Computed values

amorphous In-Ga-Zn-O (In:Ga:Zn = 2:1:1), O atom (bonded to 4 In; 2.87 Å from the defect) at an O vacancy (charge 0; the missing O was bonded to 3 In and 1 Ga; nearest metals In at 1.8 Å, Ga at 1.9 Å, In at 2.6 Å, In at 3.4 Å and In at 3.6 Å) by r2SCAN (remark: such values missed their lab check; a learned potential made the glass) -> ¹⁷O QCC (C_Q) 2.65 MHz, EFG tensor asymmetry 0.61
pristine Ru(0001), adsorbed product of the step WCl5 → WCl4* + Cl*, at a coverage of 0.99/nm² by r2SCAN on r2SCAN+rVV10 geometries (remark: the product may have lower forms) -> work function with the adsorbate present 5.09 eV
β-trisilicon tetranitride (P63/m, No. 176), point defect Se(N), Wyckoff position 2c, coordinated by 3 Si at an average distance of 1.73 Å by DD-RSH-CAM (remark: this method missed its lab check) -> ε(+1/+2) − Ev 0.95 eV, Ec − ε(+1/+2) 5.93 eV, ε(−1/+1) − Ev 4.50 eV, Ec − ε(−1/+1) 2.38 eV
amorphous SiO2 surface with an OH density of 4.1 nm⁻², reaction O-H* + ZrCp(NMe2)3 → O-Zr(C5H5)(NMe2)2* + HNMe2 (with further changes of bonds; ZrCp(NMe2)3 = (cyclopentadienyl)tris(dimethylamido)zirconium), 1.45 nm² supercell, gas pressure 10 Pa by transition-state theory on ωB97M-V//r2SCAN+rVV10 (remark: r2SCAN+rVV10 missed its lab check on sticking probabilities; an upper limit; no saddle was found; one patch of a glass that a learned potential made; the slab has a lower form) -> log10 of the reactive sticking coefficient at 250 °C 0.0
[MoO2(O2)(OH)]⁻ in aqueous solution, roughly trigonal bipyramidal, singlet, ligand bound by 2 O; ligand, in any protonation state: peroxide by ωB97M-V/SMD//B3LYP-D4 with no outer waters -> lowest Wiberg bond order from Mo to the ligand's O 0.58, highest Wiberg bond order from Mo to the ligand's O 0.71, lowest Mo–oxo Wiberg bond index 1.58, largest Wiberg index of the Mo–oxido bonds 1.59, WBI of the Mo–O(hydroxide) bond 0.73
OH-terminated amorphous HfO2 (6.7 OH nm⁻²), C atom (in CO2; bonded to 2 O, and to O of the surface) of reacted CO2 (turned into CHO3 (with OH from the slab, on Hf)), at a coverage of 0.84/nm² by r2SCAN ΔSCF on r2SCAN+rVV10 geometries (remark: not checked against measurements; one small patch, and a learned potential made the glass; other products may be lower; less sure, as electrons probably drifted into a level that the hole pulls down) -> C 1s chemical shift referenced to the carbon atom bonded to 2 O in the free CO2 molecule -3.47 eV, C 1s core-level shift minus its initial-state part, relative to C bonded to 2 O in gas-phase CO2 -2.53 eV
chlorine–potassium neutral-atom pair in isolation, zero of energy at infinitely separated atoms, lowest electronic state obtained by scalar-relativistic Hartree-Fock (remark: not checked against measurements) -> interatomic potential energy U(r) at r = 1.6 Å 11.67 eV, interatomic potential energy U(r) at r = 1.8 Å 4.319 eV, interatomic potential energy U(r) at r = 2 Å 0.242 eV, interatomic potential energy U(r) at r = 2.2 Å -1.851 eV
hexagonal tantalum disilicide (P6222, No. 180), 0.2 at% Si above stoichiometry by PBEsol + transition-state theory with r2SCAN vibrations (remark: the same calculation in r2SCAN missed its lab check on diffusion in compounds; a lower path may exist) -> activation energy for net-transport (non-tracer) diffusion of whole formula units along the c axis at 300 °C 4.51 eV, log10 of the mass-transport (not tracer) diffusion coefficient of whole formula units in cm²/s at 100 °C along the c axis -64.4, log10 of the mass-transport (not tracer) diffusion coefficient of whole formula units in cm²/s at 300 °C along the c axis -43.0, log10 of the mass-transport (not tracer) diffusion coefficient of whole formula units in cm²/s at 400 °C along the c axis -37.1